DFT results

crystal  symmetry  case  method  remark  result
reaction of adsorbed EtCp with adsorbed O to form cyclo[C(CH2CH2)CHCHCHCH]* and OH* on the Ir(100) surface  -  -  r2SCAN+rVV10//rev-vdW-DF2  not checked against measurements  reaction energy with each species adsorbed separately -0.65 eV
Si2CN4  Aea2  interstitial Ti  HSE06  a lower state may be missing; less sure for a partly filled d or f shell; a charge may not be stable; the carriers may be the host's own; the host's gap may be too narrow; this method missed its lab check  (-2/-3) charge transition level above the VBM 5.70 eV; (-2/-3) charge transition level below the CBM 0.08 eV